DFT results

Calculations on an O atom (neighbours Ga at 1.84 Å (which has 3 O), Zn at 1.84 Å (3 O), In at 2.07 Å (5 O); 2.57 Å from the defect) at an O vacancy holding one H (charge +1; as H on metal; the missing O was bonded to 1 Ga and 3 Zn; nearest metals Ga at 1.7 Å, Zn at 2.0 Å, Zn at 2.3 Å, Zn at 2.6 Å and Ga at 3.8 Å) in InGaZnO4 (amorphous, low density, 4.75 g/cm³) with r²SCAN (remark: not checked against measurements; a learned potential made the glass; without the cell's charged background, about 0.2 eV higher per unit of positive charge; with the core hole its sign may differ) yield an O 1s BE shift (initial state only) vs. mean O BE of the defect-free film of 0.19 eV and an O 1s binding energy shift in the initial-state approximation, relative to the same atom without the defect of 0.65 eV.